1. a layer of atomic O on the Al-terminated γ-TiAl(110) surface, indices of the four-atom cell, 4.4 O atoms/nm²: r2SCAN+rVV10 on rescaled rev-vdW-DF2 geometries (remark: the same calculation in rev-vdW-DF2 missed its lab check on pure metals; the slab may have a lower magnetic state) mean adsorption energy per O atom (O taken from gaseous H2O minus H2, negative if exothermic) -2.01 eV
2. layer of atomic O on the Si-terminated CoSi2(111) surface, O areal density 10.1 atoms nm⁻²: RPBE on rescaled rev-vdW-DF2 geometries (remark: the same calculation in rev-vdW-DF2 missed its lab check on pure metals; the thin clean slab is slightly more stable with its upper planes slid; the layer reconstructs the surface, and other reconstructions may be lower; metastable, as a structure with a displaced host atom lies lower) mean adsorption energy per O atom (O taken from gaseous H2O minus H2, negative if exothermic) -0.35 eV
3. a layer of atomic O on the stepped Ir(211) surface, 9.6 O atoms/nm²: RPBE on rescaled rev-vdW-DF2 geometries (remark: the same calculation in rev-vdW-DF2 missed its lab check on pure metals) mean adsorption energy per O atom (O taken from gaseous H2O minus H2, negative if exothermic) 0.97 eV
4. a layer of atomic O on the Ni/Si-terminated NiSi(111) surface, axes b < a < c, 5.2 O atoms/nm²: BEEF-vdW on rescaled rev-vdW-DF2 geometries (remark: the same calculation in rev-vdW-DF2 missed its lab check on pure metals; the layer reconstructs the surface, and other reconstructions may be lower) mean adsorption energy per O atom (O taken from gaseous H2O minus H2, negative if exothermic) -1.05 eV
5. layer of atomic O on the Al/Rh-terminated RhAl(110) surface, O areal density 5.3 atoms nm⁻²: rev-vdW-DF2 (remark: this method missed its lab check on pure metals) mean adsorption energy per O atom (O taken from gaseous H2O minus H2, negative if exothermic) -0.75 eV
6. layer of atomic O on the Si-terminated tetragonal WSi2(112) surface, O areal density 4.8 atoms nm⁻²: RPBE on rescaled rev-vdW-DF2 geometries (remark: the same calculation in rev-vdW-DF2 missed its lab check on pure metals) mean adsorption energy per O atom (O taken from gaseous H2O minus H2, negative if exothermic) -0.79 eV
7. layer of atomic O on the Al-terminated Al3Ti(110) surface, O areal density 5.7 atoms nm⁻²: RPBE on rescaled rev-vdW-DF2 geometries (remark: the same calculation in rev-vdW-DF2 missed its lab check on pure metals; metastable, as a structure with another adatom moved lies lower) mean adsorption energy per O atom (O taken from gaseous H2O minus H2, negative if exothermic) -1.42 eV
8. layer of atomic O on the Al-terminated Al3Ta(110) surface, O areal density 4.3 atoms nm⁻²: r2SCAN+rVV10 on rescaled rev-vdW-DF2 geometries (remark: the same calculation in rev-vdW-DF2 missed its lab check on pure metals) mean adsorption energy per O atom (O taken from gaseous H2O minus H2, negative if exothermic) -1.81 eV